ordered PbS0.625Se0.375 (P-1) by HSE → computed widest gap near the Fermi level 0.824 eV, computed gap between filled and empty levels 0.824 eV